First-principles data

hybrid DFT (HSE06) predicts that a Sb-for-In substitution (SbIn) in zincblende indium monophosphide (charge-neutral) (remark: from a small supercell, whose images affect the defect strongly) has a Sb–P distance to the 4 nearest P neighbors of 2.68 Å.